[r2SCAN ΔSCF on r2SCAN+rVV10 geometries] clean C54 TiSi2(001) surface, O atom (bonded to C, and to Si and Ti of the surface) of intact adsorbed acetone, adsorbate coverage of 0.64 per nm² (remark: not checked against measurements; the thin slab distorts; the surface is metastable, as it has a lower form): core-level O 1s binding-energy shift (relative to O bonded to C in gaseous acetone, after adding the adsorbate-free surface's work function) = -2.27 eV, initial-state part of the O 1s shift (relative to O bonded to C in gaseous acetone, after adding the adsorbate-free surface's work function) = 1.20 eV, final-state (screening) part of the O 1s shift (relative to O bonded to C in gaseous acetone, after adding the adsorbate-free surface's work function) = -3.47 eV
[PBEsol ΔSCF on r2SCAN+rVV10 geometries] unfunctionalized (0001) face of hexagonal La2O3, O atom (in C2H3O2; bonded to C, and to 2 La of the surface; one of 2 alike) of reacted acetic acid (split into C2H3O2 (on La) and H (on O)), adsorbate coverage of 0.83 per nm² (remark: its lab check passed, but had no case like this; the substrate's O line converged slowly; other products may be lower; a little less sure, as it converged slowly): O 1s chemical shift referenced to the substrate's own O 1s line = 2.92 eV
[HSE06 ΔSCF on r2SCAN+rVV10 geometries] SiO2(101) (α-cristobalite, single SiOH: 4.9 nm⁻²), O atom (in a molecule with no bond to the surface; bonded to H and O; accepting an H bond from O) of intact adsorbed H2O2, adsorbate coverage of 0.61 per nm² (remark: not checked against measurements; less sure, as electrons probably drifted into a level that the hole pulls down): chemical shift ΔEb of the O 1s photoelectron line, referred to O attached to H and a second O in gas-phase H2O2 = 0.10 eV
[r2SCAN ΔSCF] β-trisilicon tetranitride, O–Si complex (O_i–Si_N), charge -1, on the N site with 3 Si at 1.73 to 1.74 Å, atom: O with 2 Si at 1.64 to 1.81 Å, part of the defect (remark: such values missed their lab check): O 1s BE shift referenced to the oxygen-on-nitrogen defect with charge +1 = -4.78 eV, initial-state O 1s binding-energy shift with respect to the O_N defect with charge +1 = -4.56 eV, final-state relaxation contribution to the O 1s BE shift (reference: O on the N sublattice at charge +1) = -0.22 eV
[HSE06 ΔSCF on r2SCAN+rVV10 geometries] hydroxylated α-Al2O3(0001) surface with 15.3 bridging OH groups per nm², O atom (in a molecule with no bond to the surface; bonded to C; accepting 2 H bonds from O) of intact adsorbed HCOOH, adsorbate coverage of 0.73 per nm² (remark: not checked against measurements): O 1s core-electron binding energy shift (ΔCEBE) relative to O bound to C in an isolated HCOOH molecule = -1.98 eV
[PBEsol ΔSCF on r2SCAN+rVV10 geometries] Si0.5Ge0.5(100), with OH on each dimer's Si and H on its Ge, on alternate sides of the row, O atom (in CO2; bonded to C, and to Si of the surface) of reacted CO2 (inserted into a surface Ge-Si bond), coverage 0.82 per nm² (remark: not checked against measurements; one random arrangement of the alloy; other products may be lower): O 1s core-electron binding energy shift (ΔCEBE) relative to O bound to C in an isolated CO2 molecule = -4.77 eV
[HSE06 ΔSCF on r2SCAN geometries] HfZrO4 [Pc], Ti on Hf's site, polar orthorhombic phase, Hf and Zr in alternate (001) planes, charge 0, atom: O with 1 Hf at 2.08 Å, 2 Zr at 2.09 to 2.21 Å and 1 Ti at 2.41 Å, 2.4 Å from the defect (remark: such values missed their lab check): O 1s binding energy shift with respect to the corresponding site in the pristine bulk = -0.34 eV, O 1s core-level shift with respect to the site-averaged pristine bulk value = -0.10 eV
[r2SCAN ΔSCF on HSE06 geometries] HfO2 on SiO2/Si(001), O atom (bonded to 1 Si at 1.66 Å and 1 Hf at 1.99 Å with an angle of 130°; 2.7 Å from the defect's centre; 2.6 Å into the amorphous SiO2 from the SiO2/HfO2 interface nearest the channel's lower face) at an O vacancy (charge 0; 2.2 Å into the amorphous SiO2 from the Si/SiO2 interface at the channel's lower face) in a stack (remark: atoms' shifts narrowly missed their lab check; one small model of the interface): O 1s core-level shift relative to the same atom in the defect-free structure = -0.25 eV